With r2SCAN, we obtain for Na2GeOSe2 (Cmc21) a hole mass (along a) of 1.1 m_e, a hole mass (along b) of 1.7 m_e and a hole mass (along c) of 1.9 m_e.